- L12 LuAl3: r²SCAN+rVV10 mass density 5.95 g/cm³, energy above the convex hull of competing phases -45 meV atom⁻¹, cohesive energy of the solid 4.41 eV/atom, total DOS at the Fermi energy 0.27 per eV per atom